Computed values

We ran HSE06 on an Ir substitutional on Ti in tetragonal SrTiO3 (space group I4/mcm) (defect charge +2, electron spin 3/2, point symmetry ~C1) (remark: some of the distortion may be the host's own) and found that its spin population summed over all Ir atoms is 1.61 electrons, its spin population summed over all O atoms is 1.39 electrons, its spin population summed over all Sr atoms is 0.02 electrons and its spin population summed over all Ti atoms is -0.01 electrons.